Simulation summary

Q: What does SevenNet-l3i5 (machine-learned potential) give for orthorhombic ZrPbO4 (space group #65)?
A: The lowest optical phonon at the zone centre (negative if imaginary) is 100.3 cm⁻¹.

Q: What does PET-MAD-S 1.6 (machine-learned potential) give for rhombohedral HfTi2C2 (space group #166)?
A: The lowest optical phonon at the zone centre (negative if imaginary) is 177.7 cm⁻¹.

Q: What does r²SCAN give for tetragonal ordered AlP0.25As0.5Sb0.25 (space group #111) (-1.2% [110] uniaxial strain)?
A: The lowest optical phonon at the zone centre (negative if imaginary) is 91.96 cm⁻¹, the mean lattice thermal conductivity at 300 K is 45.45 W/(m K), the lattice thermal conductivity across the c axis at 300 K is 44.47 W/(m K), the lattice thermal conductivity along the c axis at 300 K is 47.43 W/(m K) and the mean lattice thermal conductivity at 300 K with a single isotope of each element is 46.59 W/(m K).

Task: estimate the MACE-MPA-0 (machine-learned potential) result for Mg2BeTe3 (space group Cc).
Answer: lowest optical phonon at the zone centre (negative if imaginary) 48.78 cm⁻¹

Task: estimate the r²SCAN result for MnNi2Ga (space group P4/mmm).
Answer: lowest optical phonon at the zone centre (negative if imaginary) 169.9 cm⁻¹

Q: What does r²SCAN give for trigonal Ga4AlBP6 (space group #156)?
A: The lowest optical phonon at the zone centre (negative if imaginary) is 55.96 cm⁻¹, the mean lattice thermal conductivity at 300 K is 16.55 W/(m K), the lattice thermal conductivity across the c axis at 300 K is 17.89 W/(m K) and the mean lattice thermal conductivity at 300 K with a single isotope of each element is 16.95 W/(m K).

Task: estimate the SOGGA result for trigonal Pb5SnS4Se2 (space group #164).
Answer: lowest optical phonon at the zone centre (negative if imaginary) 30.71 cm⁻¹

Q: What does PET-MAD-S 1.6 (machine-learned potential) give for monoclinic LaHS2 (space group #11)?
A: The lowest optical phonon at the zone centre (negative if imaginary) is 70.98 cm⁻¹.

Task: estimate the SevenNet-l3i5 (machine-learned potential) result for hexagonal AgLuZn (space group #189) (remark: doubtful: it relaxed to a cell whose proportions differ from the given one's by over 8%).
Answer: lowest optical phonon at the zone centre (negative if imaginary) 57.04 cm⁻¹

Q: What does r²SCAN give for irarsite (IrAsS) (space group #198)?
A: The lowest optical phonon at the zone centre (negative if imaginary) is 129.5 cm⁻¹, the mean lattice thermal conductivity at 300 K is 35.01 W/(m K) and the mean lattice thermal conductivity at 300 K with a single isotope of each element is 35.40 W/(m K).

Task: estimate the r²SCAN result for Ba2Ag (space group I4/mcm).
Answer: lowest optical phonon at the zone centre (negative if imaginary) 20.87 cm⁻¹

Q: What does HISS give for rhombohedral ordered Hg0.2Zn0.8S0.4Se0.6 (space group #160)?
A: The lowest optical phonon at the zone centre (negative if imaginary) is 29.32 cm⁻¹.

Task: estimate the HSE06+D3(BJ) result for 1T-NbTe2 (space group P-3m1) (at 2 GPa).
Answer: lowest optical phonon at the zone centre (negative if imaginary) 126.1 cm⁻¹

Task: estimate the PBEsol0+SOC result for rhombohedral LiSc2NbO6 (space group #146).
Answer: lowest optical phonon at the zone centre (negative if imaginary) 167.6 cm⁻¹

Task: estimate the PET-OMAD-S (machine-learned potential) result for L12 Pt3Al (under biaxial strain of -3.6% in the (001) plane, other dimensions fixed).
Answer: lowest optical phonon at the zone centre (negative if imaginary) 127.6 cm⁻¹

Task: estimate the optB88-vdW result for monoclinic ordered Zr0.5Ti0.5Te2 (space group #10) (external pressure of 1.5 GPa).
Answer: lowest optical phonon at the zone centre (negative if imaginary) 81.10 cm⁻¹